DFT results

rev-vdW-DF2 run on Bi2AsSe2 (#12), pressure: 6 GPa finished: mean atomic volume = 24.8 Å^3/atom